{"compound": "monoclinic InGaZnO4", "space_group": "No. 10", "system": "technetium atom occupying a gallium lattice site, Ga and Zn ordered in rows, charge +2, spin 1, about Cs symmetry, nucleus: In with 6 O at 2.13 to 2.26 Å, 3.67 Å from the atom with the most spin, mean of 2 alike", "method": "PBEsol on HSE06 geometries", "remark": "the isotropic part lacks core polarization", "isotropic ¹¹⁵In hyperfine coupling a [MHz]": 38.8, "axial ¹¹⁵In hyperfine coupling b (A∥ = a + 2b) [MHz]": 2.32}
{"compound": "bixbyite diindium trioxide", "system": "N substituting for O (N_O), charge +3, spin 1, about C1 symmetry, nucleus: In with 5 O at 2.09 to 2.19 Å, 2.62 Å from the atom with the most spin", "method": "r2SCAN on HSE06 geometries", "remark": "the isotropic part lacks core polarization", "isotropic ¹¹⁵In hyperfine coupling a [MHz]": -38.8, "axial ¹¹⁵In hyperfine coupling b (A∥ = a + 2b) [MHz]": 3.87}